DFT results

ordered LaGa₀.₅Al₃.₅ (P4mm); DFT (PBEsol); average DOS within approximately ±0.4 eV of the Fermi level 0.475 states/eV per atom
SbTe (P-3m1); rev-vdW-DF2; length of lattice vector a 4.340 angstrom; lattice constant c 23.67 angstrom [experimental value: a = 4.26, c = 23.9 Å (BiSe type)]